DFT-HSE06 run on Na2Li5Sn4 (R-3m), geometry optimized at the r²SCAN level finished: a-axis ρ₀λ figure of merit in the constant-mean-free-path approximation = 25.1 ×10⁻¹⁶ Ω m², ρ₀λ product along c (constant mean free path approximation) = 506 ×10⁻¹⁶ Ω m², resistivity-mean free path product ρλ in the constant-λ approximation (from the orientationally averaged conductivity) = 36.7 ×10⁻¹⁶ Ω m²
DFT-r2SCAN run on LuTe3 (Cmcm), r2SCAN structure, axes a < c < b (remark: without dispersion, so weakly bound layers or chains may lie too far apart) finished: a-axis ρ₀λ figure of merit in the constant-mean-free-path approximation = 13.9 ×10⁻¹⁶ Ω m², ρ₀λ product along b (constant mean free path approximation) = 3340 ×10⁻¹⁶ Ω m², ρ₀λ product along c (constant mean free path approximation) = 13.8 ×10⁻¹⁶ Ω m², resistivity-mean free path product ρλ in the constant-λ approximation (from the orientationally averaged conductivity) = 20.7 ×10⁻¹⁶ Ω m²
DFT-r2SCAN run on antiperovskite Ti3InC (Pm-3m), r2SCAN structure finished: ρ₀λ product (constant mean free path approximation) = 16.6 ×10⁻¹⁶ Ω m²
DFT-r2SCAN run on D022 Al3Ta (I4/mmm), D022 structure (remark: not checked against measurements) finished: a-axis ρ₀λ figure of merit in the constant-mean-free-path approximation = 65.5 ×10⁻¹⁶ Ω m², ρ₀λ product along c (constant mean free path approximation) = 48.5 ×10⁻¹⁶ Ω m², directionally averaged resistivity–mean free path product, constant-λ approximation = 58.6 ×10⁻¹⁶ Ω m²
r2SCAN + spin-orbit coupling run on Ni13Ga9 (C2/m), r2SCAN-relaxed structure, b < c < a finished: resistivity-mean free path product ρλ in the constant-λ approximation (from the orientationally averaged conductivity) = 17.0 ×10⁻¹⁶ Ω m²
DFT-PBEsol run on K (Im-3m), geometry optimized at the r²SCAN level finished: ρ₀λ product (constant mean free path approximation) = 22.9 ×10⁻¹⁶ Ω m²
DFT-r2SCAN run on Y3ReB7 (Cmcm), relaxed using the r2SCAN functional, a the shortest axis and b the longest finished: a-axis ρ₀λ figure of merit in the constant-mean-free-path approximation = 25.7 ×10⁻¹⁶ Ω m², ρ₀λ product along b (constant mean free path approximation) = 46.1 ×10⁻¹⁶ Ω m², ρ₀λ product along c (constant mean free path approximation) = 47.2 ×10⁻¹⁶ Ω m², resistivity-mean free path product ρλ in the constant-λ approximation (from the orientationally averaged conductivity) = 36.7 ×10⁻¹⁶ Ω m²
DFT-r2SCAN run on ZrSiTe (P4/nmm), geometry optimized at the r²SCAN level (remark: without dispersion, so weakly bound layers or chains may lie too far apart) finished: a-axis ρ₀λ figure of merit in the constant-mean-free-path approximation = 20.5 ×10⁻¹⁶ Ω m², ρ₀λ product along c (constant mean free path approximation) = 181 ×10⁻¹⁶ Ω m², resistivity-mean free path product ρλ in the constant-λ approximation (from the orientationally averaged conductivity) = 29.1 ×10⁻¹⁶ Ω m²
DFT-r2SCAN run on cubic Laves phase SrPd2 (Fd-3m), r2SCAN structure finished: ρ₀λ product (constant mean free path approximation) = 31.4 ×10⁻¹⁶ Ω m²
LAK run on SrPt2 (Fd-3m), r2SCAN structure finished: ρ₀λ product (constant mean free path approximation) = 12.9 ×10⁻¹⁶ Ω m²
LAK run on W (Im-3m) (remark: not checked against measurements) finished: ρ₀λ product (constant mean free path approximation) = 10.2 ×10⁻¹⁶ Ω m²
DFT-r2SCAN run on La3Pt2 (R-3), r2SCAN structure finished: a-axis ρ₀λ figure of merit in the constant-mean-free-path approximation = 27.7 ×10⁻¹⁶ Ω m², ρ₀λ product along c (constant mean free path approximation) = 26.0 ×10⁻¹⁶ Ω m², resistivity-mean free path product ρλ in the constant-λ approximation (from the orientationally averaged conductivity) = 27.1 ×10⁻¹⁶ Ω m²
DFT-PBEsol run on LaMg2Ni (Cmcm), relaxed using the r2SCAN functional, a the shortest axis and b the longest finished: a-axis ρ₀λ figure of merit in the constant-mean-free-path approximation = 12.8 ×10⁻¹⁶ Ω m², ρ₀λ product along b (constant mean free path approximation) = 33.3 ×10⁻¹⁶ Ω m², ρ₀λ product along c (constant mean free path approximation) = 19.9 ×10⁻¹⁶ Ω m², resistivity-mean free path product ρλ in the constant-λ approximation (from the orientationally averaged conductivity) = 18.9 ×10⁻¹⁶ Ω m²
DFT-HSE06 run on YRhIn (P-62m), r2SCAN structure finished: a-axis ρ₀λ figure of merit in the constant-mean-free-path approximation = 24.0 ×10⁻¹⁶ Ω m², ρ₀λ product along c (constant mean free path approximation) = 13.2 ×10⁻¹⁶ Ω m², resistivity-mean free path product ρλ in the constant-λ approximation (from the orientationally averaged conductivity) = 18.9 ×10⁻¹⁶ Ω m²
DFT-HSE06 run on Ti5Si3 (P63/mcm) (remark: not checked against measurements; this method has a lower state, which isn't used) finished: a-axis ρ₀λ figure of merit in the constant-mean-free-path approximation = 28.8 ×10⁻¹⁶ Ω m², ρ₀λ product along c (constant mean free path approximation) = 17.6 ×10⁻¹⁶ Ω m², directionally averaged resistivity–mean free path product, constant-λ approximation = 23.7 ×10⁻¹⁶ Ω m²
LAK run on Al3Ni (Pnma), after r2SCAN structural relaxation, unit cell with c < a < b finished: a-axis ρ₀λ figure of merit in the constant-mean-free-path approximation = 18.4 ×10⁻¹⁶ Ω m², ρ₀λ product along b (constant mean free path approximation) = 12.7 ×10⁻¹⁶ Ω m², ρ₀λ product along c (constant mean free path approximation) = 16.3 ×10⁻¹⁶ Ω m², resistivity-mean free path product ρλ in the constant-λ approximation (from the orientationally averaged conductivity) = 15.4 ×10⁻¹⁶ Ω m²